Simulation summary

Within TASK, V_O near the Al2O3/In0.5Ga0.5As(001) interface (As-terminated In0.5Ga0.5As) (a-Al2O3 region, 5.2 Å from interface 1 (top face of As-terminated In0.5Ga0.5As(001) facing Al2O3)) (remark: one site in one model; a metastable level in HSE06; the same calculation in HSE06 missed its lab check) is found to have a transition level above valence band of In0.5Ga0.5As (+1/0) of 0.68 eV.